DFT results

face-centred cubic iridium (100) surface carrying one oxygen adatom per surface cell, 118 Å² surface cell
functional: PBEsol + SOC + Boltzmann transport
remark: the same calculation in r2SCAN missed its lab check
diffuse scattering fraction 1 - p (0 for specular scattering): 0.463
surface-scattering contribution to the resistivity–thickness product per surface, thick-film limit: 3.56 μΩ cm nm
σ_diff per defect: 23.0 Å²
rise in ρd above the clean-surface value, normalised to one defect per nm²: 1.77 μΩ cm nm

fcc Rh(111) roughened by a two-layer-high mound of about one monolayer of its own atoms, 100 Å² surface cell
functional: PBEsol + Boltzmann transport
remark: the same calculation in r2SCAN missed its lab check
diffuse scattering fraction 1 - p (0 for specular scattering): 0.939
surface-scattering contribution to the resistivity–thickness product per surface, thick-film limit: 4.90 μΩ cm nm

hcp Ru(11-20) roughened by 0.75 monolayer of its own atoms on random lattice sites, mean of 2 samples, 80 Å² surface cell
functional: r2SCAN + Boltzmann transport
remark: this method missed its lab check
diffuse scattering fraction 1 - p (0 for specular scattering): 0.806
dρ/d(1/t) per surface in the thick-film limit, averaged over transport directions: 6.21 μΩ cm nm
excess resistivity × film thickness per surface, thick-film limit, for current flow along [0001]: 3.60 μΩ cm nm
excess resistivity × film thickness per surface, thick-film limit, for current flow along [1-100]: 8.82 μΩ cm nm

fcc Cu(111) with a p(1×1) H overlayer at 1 ML coverage, primitive surface cell
functional: r2SCAN + Boltzmann transport
remark: this method missed its lab check; the layer's order was imposed; the layer has no moiré or disorder to scatter from
diffuse scattering fraction 1 - p (0 for specular scattering): 0.198
surface-scattering contribution to the resistivity–thickness product per surface, thick-film limit: 2.31 μΩ cm nm

bcc Mo(100) roughened by 0.75 monolayer of its own atoms on random lattice sites, mean of 2 samples, 159 Å² surface cell
functional: PBEsol + Boltzmann transport
remark: the same calculation in r2SCAN missed its lab check; the bare face reconstructs in this cell
diffuse scattering fraction 1 - p (0 for specular scattering): 0.812
surface-scattering contribution to the resistivity–thickness product per surface, thick-film limit: 9.94 μΩ cm nm